Q: What does r2SCAN meta-GGA give for MoWO4Cl4 (No. 6) (remark: doubtful: it includes the strain energy of another functional's geometry)?
A: The formation energy referenced to the Pmc21 phases of WO2Cl2 and MoO2Cl2 is 2.834 meV atom⁻¹.

Task: estimate the rVV10 result for CdZn2As2 (R-3m).
Answer: computed electronic band gap 0.00 eV

Task: estimate the r2SCAN meta-GGA result for Ni2Sn (P4/nmm).
Answer: computed electronic band gap 0.00 eV

Task: estimate the r2SCAN meta-GGA result for HfPtGe (No. 186).
Answer: E_form -0.95 eV/atom

Task: estimate the DFT-LDA result for Rb2SrCd2O4 (No. 12) (remark: doubtful).
Answer: harmonic mean of the directional hole effective masses 1.338 m_0

Task: estimate the HSE12 result for ScPtCuIn (No. 216) (with the lattice vectors of ScPtPdIn).
Answer: lowest q = 0 optical phonon frequency ν_opt (minus sign if imaginary) 68.71 cm^-1

Task: estimate the SevenNet-l3i5 (machine-learned potential) result for NaInGeO4 (I-4).
Answer: single-crystal elastic constant C44 27.12 GPa, VRH Poisson's ratio 0.319, longitudinal acoustic velocity (polycrystalline average) 4.114 km/s, S-wave velocity of the polycrystalline material 2.121 km/s and ΘD (elastic) 275.7 K

Task: estimate the MS2 result for GeHfO3 (No. 11).
Answer: electron effective mass m* 0.82 m_0